First-principles data

CdMg3S3Se (Pmm2); r2SCAN; density: 3.098 g/cm³; mean distance to the nearest neighbour: 2.480 Å; lattice constant a: 4.095 Å; lattice constant b: 4.095 Å; lattice constant c: 11.52 Å; mean distance from the Mg site to its 4 nearest neighbours: 2.490 Å
Ca8InN4 (R-3m); r2SCAN; density: 2.408 g/cm³; mean distance to the nearest neighbour: 2.486 Å; lattice constant a: 7.236 Å; lattice constant c: 22.43 Å; mean distance from the Ca site to its 3 nearest neighbours: 2.432 Å
Ga₃B₃As₄P₂ (P3m1); r2SCAN; density: 4.813 g/cm³; mean distance to the nearest neighbour: 2.158 Å; lattice constant a: 3.638 Å; lattice constant c: 18.16 Å; mean distance from the P site to its first shell of neighbours: 2.151 Å
Nb3TaC3 (R3m); r2SCAN; density: 9.437 g/cm³; mean distance to the nearest neighbour: 2.195 Å; lattice constant a: 3.139 Å; lattice constant c: 30.66 Å; mean distance from the Ta site to its 3 nearest neighbours: 2.163 Å
Co7CuN2 (P4/mmm); r2SCAN; density: 8.171 g/cm³; mean distance to the nearest neighbour: 2.004 Å; lattice constant a: 3.720 Å; lattice constant c: 7.404 Å; mean distance from the Co site to its first shell of neighbours: 2.227 Å
B3 beryllium sulfide, (001) biaxial strain, ε = +2%; HSE06; density: 2.334 g/cm³; mean distance to the nearest neighbour: 2.118 Å; shortest distance from S to its first shell of neighbours: 2.118 Å; longest distance from S to its first shell of neighbours: 2.118 Å; strain normal to the (001) plane: -1.564 % [experiment: unstrained BeS (cubic, F-43m): density = 2.36 g/cm³ (298 K)]
Ta3WSe6 (R3); PBEsol; density: 10.11 g/cm³; mean distance to the nearest neighbour: 2.548 Å; lattice constant a: 5.991 Å; lattice constant c: 19.04 Å; mean distance from the Se site to its 4 nearest neighbours: 2.569 Å
Ti₃Nb₂Cr₂ (C2/m); r2SCAN; density: 6.615 g/cm³; mean distance to the nearest neighbour: 2.616 Å; lattice constant a: 10.04 Å; lattice constant b: 3.091 Å; lattice constant c: 7.121 Å; β of the conventional cell: 100.1 °
TiNbInC (P3̄m1); r2SCAN; density: 7.210 g/cm³; mean distance to the nearest neighbour: 2.371 Å; lattice constant a: 3.151 Å; lattice constant c: 14.33 Å; mean distance from the Ti site to its 3 nearest neighbours: 2.130 Å
TaIr₆Ni₂ (C2/m); r2SCAN; density: 19.30 g/cm³; mean distance to the nearest neighbour: 2.653 Å; lattice constant a: 8.484 Å; lattice constant b: 3.810 Å; lattice constant c: 8.091 Å; β of the conventional cell: 107.2 °
silver tetracyanoborate (P4̄3m), +0.8% uniaxial deformation along [001]; HSE06; density: 1.912 g/cm³; mean distance to the nearest neighbour: 1.306 Å; shortest distance from C to its first shell of neighbours: 1.151 Å; longest distance from C to its first shell of neighbours: 1.151 Å; mean transverse strain: -0.381 % [experiment: unstrained AgBC4N4 (cubic, P-43m): density = 1.964 g/cm³ (X-ray density)]
Zr₆MnAu (Pmmm); r2SCAN; density: 8.067 g/cm³; mean distance to the nearest neighbour: 2.901 Å